Simulation summary

Compound  Symmetry  System  Method  Remark  Result
GaAl₄N₅  I4/m  -3% uniaxial strain along [100]  PBEsol  -  directional harmonic mean hole mass ⟨1/mh*⟩⁻¹ 0.591 m0; E_strain 10.20 meV/atom; applied uniaxial stress (σ > 0 for tension) -13.21 GPa
CaMgMo₂N₆  P1  -2% biaxial strain in the (010) plane  PBEsol  doubtful: it relaxed to a cell whose proportions differ from the given one's by over 8%  directional harmonic mean hole mass ⟨1/mh*⟩⁻¹ 0.966 m0; E_strain 5.731 meV/atom; average in-plane normal stress (+ tensile, − compressive) -3.137 GPa
CuZnGaSe₃  Cc  -  BEEF-vdW  -  directional harmonic mean hole mass ⟨1/mh*⟩⁻¹ 0.157 m0
Pb₃CdS₃Se  R3m  -  PBEsol  -  directional harmonic mean hole mass ⟨1/mh*⟩⁻¹ 0.314 m0
TlSbF₆  R3̄  -  TM  -  directional harmonic mean hole mass ⟨1/mh*⟩⁻¹ 3.966 m0
C₁₆H₁₁BrO  P2₁/c  -  r²SCAN+D3(BJ)-ATM  -  directional harmonic mean hole mass ⟨1/mh*⟩⁻¹ 4.806 m0
RhSi₄O₁₀  P4/ncc  -  r²SCAN+D3(BJ)  -  directional harmonic mean hole mass ⟨1/mh*⟩⁻¹ 2.866 m0; largest on-site spin moment 1.558 Bohr magnetons
MgZnPbCrO₆  R3  -  r2SCAN  doubtful  directional harmonic mean hole mass ⟨1/mh*⟩⁻¹ 1.236 m0
SrSc₂O₄  Ama2  -  PBEsol  -  directional harmonic mean hole mass ⟨1/mh*⟩⁻¹ 4.846 m0
Rb₂LiNF₆  Fm3̄m  -  SCAN+rVV10  doubtful  directional harmonic mean hole mass ⟨1/mh*⟩⁻¹ 3.568 m0
HfO₂  Pmn2₁  -  HSE06  doubtful  directional harmonic mean hole mass ⟨1/mh*⟩⁻¹ 2.910 m0
BaSrW2O8  I-4  -  PBEsol  -  directional harmonic mean hole mass ⟨1/mh*⟩⁻¹ 2.561 m0
CsOsF₆  R3̄m  -  OFR2  doubtful  directional harmonic mean hole mass ⟨1/mh*⟩⁻¹ 9.074 m0
Rb₃NaAu₂P₂  Pm  -  r2SCAN  -  directional harmonic mean hole mass ⟨1/mh*⟩⁻¹ 1.502 m0
CaSn2Se3  Immm  -  SOGGA  doubtful: the gap is so narrow that the bands may be inverted  directional harmonic mean hole mass ⟨1/mh*⟩⁻¹ 0.111 m0
andalusite (Al₂SiO₅)  -  +5.4% shear strain between [100] and [001]  r2SCAN  -  directional harmonic mean hole mass ⟨1/mh*⟩⁻¹ 3.338 m0; E_strain 8.240 meV/atom; shear component of the stress tensor 4.587 GPa
Al₂CF₂  R3̄m  -  TASK  doubtful  directional harmonic mean hole mass ⟨1/mh*⟩⁻¹ 0.529 m0
C₁₆H₁₀ZnN₄O₂  P1̄  -1.2% uniaxial strain along [100]  r²SCAN+D3(BJ)  -  directional harmonic mean hole mass ⟨1/mh*⟩⁻¹ 2.298 m0; E_strain 0.005 meV/atom; applied uniaxial stress (σ > 0 for tension) -0.093 GPa
Cs₂NaSbBr₆  Fm3̄m  -  WC  -  directional harmonic mean hole mass ⟨1/mh*⟩⁻¹ 1.618 m0
C₈H₆N₂S₆  P2₁/c  -  LDA  -  directional harmonic mean hole mass ⟨1/mh*⟩⁻¹ 1.298 m0
monoclinic AgCNS  -  -1.5% biaxial strain in the (100) plane, other dimensions held  r2SCAN  -  directional harmonic mean hole mass ⟨1/mh*⟩⁻¹ 1.246 m0; E_strain 1.814 meV/atom; average in-plane normal stress (+ tensile, − compressive) -0.867 GPa
In₃Ga₂AlP₆  Pm  -  PBEsol  -  directional harmonic mean hole mass ⟨1/mh*⟩⁻¹ 0.212 m0
In₂AlP₂As  Cm  -  r2SCAN  -  directional harmonic mean hole mass ⟨1/mh*⟩⁻¹ 0.222 m0
Cs₂Ag₃I₂Br₃  C2/m  -  r2SCAN  doubtful  directional harmonic mean hole mass ⟨1/mh*⟩⁻¹ 1.972 m0
Ba₂Au₄Sn₂SeS₅Te₂  P1  -  PBEsol  -  directional harmonic mean hole mass ⟨1/mh*⟩⁻¹ 0.638 m0
BaSr₅O₆  C2/m  -  HSE06  doubtful  directional harmonic mean hole mass ⟨1/mh*⟩⁻¹ 1.108 m0
Ca3SrNb2O9  P-3m1  -  r2SCAN  doubtful  directional harmonic mean hole mass ⟨1/mh*⟩⁻¹ 1.896 m0
Mg₃CrN₄  C2/m  -  r2SCAN  doubtful  directional harmonic mean hole mass ⟨1/mh*⟩⁻¹ 1.177 m0
PbSrAsSbO6  F-43m  -  WC  doubtful  directional harmonic mean hole mass ⟨1/mh*⟩⁻¹ 0.681 m0
Bi₂CN₂O₂  P6₃/mmc  -  LDA  -  directional harmonic mean hole mass ⟨1/mh*⟩⁻¹ 1.593 m0
MnN₂O₂  P3̄m1  -  r²SCAN+rVV10  doubtful  directional harmonic mean hole mass ⟨1/mh*⟩⁻¹ 3.997 m0
Mg₂Cd₄Se₂S₃Te  Cm  +5.4% shear strain between [100] and [010]  PBEsol  -  directional harmonic mean hole mass ⟨1/mh*⟩⁻¹ 0.360 m0; E_strain 4.426 meV/atom; shear component of the stress tensor 0.982 GPa